First-principles data

[r²SCAN+rVV10] RbYI3 (P63/m): magnetization M = 0.00 Bohr magnetons per atom
[vdW-DF-cx] Ge5Te4I2 (Cm): magnetization M = 0.00 Bohr magnetons per atom
[DFT (r2SCAN)] tungsten trioxide (P63): magnetization M = 0.00 Bohr magnetons per atom
[r²SCAN+rVV10] Nb2Te (P4/nmm): magnetization M = 0.00 Bohr magnetons per atom